{"compound": "Ni at the Σ3 symmetric tilt boundary with (112) boundary plane and [1-10] tilt axis in fcc Al", "system": "area per solute atom of 0.78 nm²", "method": "r²SCAN", "remark": "not checked against measurements; may depend on the cell's size", "free-surface segregation energy, ΔE_seg^FS, relative to substitutional solute in bulk Al, for the lowest-energy site on either fracture surface (negative = segregation favored) [eV]": -0.03}